DFT results

Compound & Symmetry & Theory & Calculated E_g^dir [eV] \\
\hline
BaNiO2 & Cmcm & HSE06 hybrid DFT & 2.68 \\